HSE06 on r²SCAN geometries run on amorphous InGaZnO4, Zn atom (bonded to 5 O; 3.19 Å from the defect) at an O vacancy holding one H (charge -1; as H on metal; the missing O was bonded to 2 Ga and 1 Zn; nearest metals Ga at 1.9 Å, Zn at 2.5 Å, Ga at 2.9 Å, Ga at 3.1 Å and In at 3.6 Å) (remark: such values missed their lab check; a learned potential made the glass; metals trap two of the electrons, and in HSE06 such forms are almost never as stable as charge +1; includes a lasting rearrangement of the glass) finished: ⁶⁷Zn C_Q = -10.0 MHz
LAK on r²SCAN geometries run on amorphous In-Ga-Zn oxide (In:Ga:Zn = 1:3:6), Zn atom (bonded to 4 O; 4.00 Å from the defect) at interstitial H (charge +1; as a hydroxyl; nearest metals Zn at 2.5 Å, Zn at 2.7 Å, In at 2.7 Å, Zn at 2.7 Å and Ga at 2.8 Å) (remark: such values missed their lab check; a learned potential made the glass; includes a lasting rearrangement of the glass) finished: ⁶⁷Zn C_Q = -17.8 MHz